formula; system; functional; remark; ²⁹Si principal hyperfine coupling constant (smallest in magnitude) [MHz]; intermediate-magnitude principal value of the ²⁹Si hyperfine tensor [MHz]; largest-magnitude principal value of the ²⁹Si hyperfine tensor [MHz]
diamond cubic silicon; Ru interstitial (Ru_i), charge +1, spin 1/2, about D2d symmetry, nucleus: Si with 4 Si at 2.33 to 2.36 Å, 4.8 Å from the atom with the most spin, mean of 4 alike; hybrid DFT (HSE06); the isotropic part lacks core polarization; 4.11; 4.24; 4.71